| formula | theory | distance to the nearest Al atom (at its lowest site) [Å] | height above the clean surface's outermost atom (at its lowest site) [Å] | magnitude of its Hirshfeld spin moment (at its lowest site) [μB] |
|---|---|---|---|---|
| Au monomer on Al(100) | r2SCAN+rVV10 | 2.47 | 0.70 | 0.00 |